With transition-state theory on rev-vdW-DF2//r2SCAN+rVV10, we obtain for the etch step (*O)2SiF2 + HCOOH(g) → (*O)SiF2(OCHO) + *OH (HCOOH breaking the Si-O back bond) on SiO2(0001) (α-quartz) with a surface hydroxyl density of 9.7 nm⁻² in the form of geminal silanols (1.44 nm² cell) (remark: r2SCAN+rVV10 missed its lab check on barriers) a base-10 logarithm of the forward rate per unoccupied site in s⁻¹, from the gas at 1 Torr, 25 °C of -21.0, a base-10 logarithm of the forward rate per unoccupied site in s⁻¹, from the gas at 1 Torr, 250 °C of -12.2, a base-10 logarithm of the forward rate per unoccupied site in s⁻¹, from the gas at 1 Torr, 600 °C of -7.5, a log10 of the kinetic constant in s⁻¹ for the adsorbed molecule passing over the barrier at 25 °C of -19.8, a log10 of the kinetic constant in s⁻¹ for the adsorbed molecule passing over the barrier at 250 °C of -6.5 and a log10 of the kinetic constant in s⁻¹ for the adsorbed molecule passing over the barrier at 600 °C of 0.6.
Calculations on the etch step (*Si)SiH(OH)2 + H2O(g) → *SiH + SiH(OH)3(g) (H2O breaking the last Si-Si back bond) on mono-H-terminated Si(111), one H per top-layer Si (1.15 nm² cell) with transition-state theory on HSE06-D3(BJ)//r2SCAN+rVV10 (remark: r2SCAN+rVV10 missed its lab check on barriers) yield a base-10 logarithm of the forward rate per unoccupied site in s⁻¹, from the gas at 1 Torr, 25 °C of -13.7, a base-10 logarithm of the forward rate per unoccupied site in s⁻¹, from the gas at 1 Torr, 250 °C of -7.0, a base-10 logarithm of the forward rate per unoccupied site in s⁻¹, from the gas at 1 Torr, 600 °C of -3.3, a log10 of the kinetic constant in s⁻¹ for the adsorbed molecule passing over the barrier at 25 °C of -9.3, a log10 of the kinetic constant in s⁻¹ for the adsorbed molecule passing over the barrier at 250 °C of -0.1 and a log10 of the kinetic constant in s⁻¹ for the adsorbed molecule passing over the barrier at 600 °C of 4.8.